Computed values

PBEsol on r²SCAN geometries run on titanium disilicide (Fddd), Os interstitial migration, c > b > a (remark: not checked against measurements) finished: migration barrier (along [110]) = 0.49 eV, migration barrier (in all three dimensions) = 0.61 eV, solution energy at the highest saddle (against bulk Os) = 3.59 eV